{"formula": "monoclinic InSb2Se4Br", "sg": "C2/m", "xc": "r²SCAN+rVV10", "elastic constant (C11) [GPa]": 46.5, "elastic constant (C12) [GPa]": 26.3, "elastic constant (C13) [GPa]": 19.0, "elastic constant (C22) [GPa]": 82.3, "elastic constant (C23) [GPa]": 18.1, "elastic constant (C33) [GPa]": 43.2}
{"formula": "monoclinic CoNi2", "sg": "Pm", "xc": "r²SCAN", "elastic constant (C44) [GPa]": 59.4, "elastic constant (C55) [GPa]": 69.1, "elastic constant (C66) [GPa]": 90.9, "elastic constant (C15) [GPa]": -22.3, "elastic constant (C25) [GPa]": 27.6, "elastic constant (C35) [GPa]": 1.0}
{"formula": "monoclinic SnTa2Te4", "sg": "P21/c", "xc": "r²SCAN+rVV10", "elastic constant (C11) [GPa]": 131, "elastic constant (C12) [GPa]": 38.0, "elastic constant (C13) [GPa]": 10.1, "elastic constant (C22) [GPa]": 151, "elastic constant (C23) [GPa]": 12.0, "elastic constant (C33) [GPa]": 33.2}
{"formula": "monoclinic MnZr2S4", "sg": "Cm", "xc": "r²SCAN", "elastic constant (C44) [GPa]": 41.3, "elastic constant (C55) [GPa]": 27.4, "elastic constant (C66) [GPa]": 15.8, "elastic constant (C15) [GPa]": -1.3, "elastic constant (C25) [GPa]": 1.9, "elastic constant (C35) [GPa]": -18.6}
{"formula": "monoclinic ordered Y3PSe0.5S1.5", "sg": "C2/m", "xc": "r²SCAN", "elastic constant (C11) [GPa]": 205, "elastic constant (C12) [GPa]": 31.2, "elastic constant (C13) [GPa]": 35.2, "elastic constant (C22) [GPa]": 166, "elastic constant (C23) [GPa]": 77.8, "elastic constant (C33) [GPa]": 157}
{"formula": "rhombohedral ordered Sr0.5Ca0.5Au2Sn", "sg": "R-3m", "xc": "r²SCAN", "elastic constant (C11) [GPa]": 99.3, "elastic constant (C12) [GPa]": 53.5, "elastic constant (C13) [GPa]": 51.8, "elastic constant (C33) [GPa]": 42.5, "elastic constant (C44) [GPa]": 18.9, "elastic constant (C14) [GPa]": -11.4}
{"formula": "orthorhombic Sr7Ag2Au2", "sg": "Imm2", "xc": "r²SCAN", "elastic constant (C11) [GPa]": 39.2, "elastic constant (C12) [GPa]": 22.1, "elastic constant (C13) [GPa]": 20.7, "elastic constant (C22) [GPa]": 33.7, "elastic constant (C23) [GPa]": 15.8, "elastic constant (C33) [GPa]": 33.0}
{"formula": "GdZnSbO", "sg": "P4/nmm", "xc": "r²SCAN", "elastic constant (C11) [GPa]": 165, "elastic constant (C12) [GPa]": 31.6, "elastic constant (C13) [GPa]": 40.9, "elastic constant (C33) [GPa]": 102, "elastic constant (C44) [GPa]": 17.5, "elastic constant (C66) [GPa]": 32.8}
{"formula": "orthorhombic Mg6Rh5Pt", "sg": "Immm", "xc": "r²SCAN", "elastic constant (C44) [GPa]": 81.4, "elastic constant (C55) [GPa]": 50.6, "elastic constant (C66) [GPa]": 81.5}
{"formula": "monoclinic KNa2Ni2O4", "sg": "P21/c", "xc": "r²SCAN+U", "elastic constant (C11) [GPa]": 136, "elastic constant (C12) [GPa]": 35.9, "elastic constant (C13) [GPa]": 35.7, "elastic constant (C22) [GPa]": 184, "elastic constant (C23) [GPa]": 25.1, "elastic constant (C33) [GPa]": 71.0}
{"formula": "orthorhombic Sc2HfRh3Ge3", "sg": "Amm2", "xc": "r²SCAN", "elastic constant (C44) [GPa]": 81.1, "elastic constant (C55) [GPa]": 82.4, "elastic constant (C66) [GPa]": 88.9}
{"formula": "tetragonal La5Sn3", "sg": "I4/mcm", "xc": "r²SCAN", "elastic constant (C11) [GPa]": 92.1, "elastic constant (C12) [GPa]": 38.2, "elastic constant (C13) [GPa]": 25.8, "elastic constant (C33) [GPa]": 59.1, "elastic constant (C44) [GPa]": 9.8, "elastic constant (C66) [GPa]": 28.1}
{"formula": "hexagonal Sc3PdCu2Al3", "sg": "P-62m", "xc": "r²SCAN", "elastic constant (C11) [GPa]": 177, "elastic constant (C12) [GPa]": 57.7, "elastic constant (C13) [GPa]": 100, "elastic constant (C33) [GPa]": 114, "elastic constant (C44) [GPa]": 84.4}
{"formula": "orthorhombic Ti2VO6", "sg": "Pnnm", "xc": "r²SCAN+U", "elastic constant (C44) [GPa]": 108, "elastic constant (C55) [GPa]": 70.9, "elastic constant (C66) [GPa]": 92.9}
{"formula": "rhombohedral ordered Ga0.5Al0.5VO3", "sg": "R3", "xc": "r²SCAN+U", "elastic constant (C11) [GPa]": 375, "elastic constant (C12) [GPa]": 201, "elastic constant (C13) [GPa]": 141, "elastic constant (C33) [GPa]": 352, "elastic constant (C44) [GPa]": 64.1, "elastic constant (C14) [GPa]": 17.3}
{"formula": "SrScZn2Ga2", "sg": "P-3m1", "xc": "r²SCAN", "elastic constant (C11) [GPa]": 158, "elastic constant (C12) [GPa]": 32.7, "elastic constant (C13) [GPa]": 25.9, "elastic constant (C33) [GPa]": 91.2, "elastic constant (C44) [GPa]": 34.8, "elastic constant (C14) [GPa]": 3.3}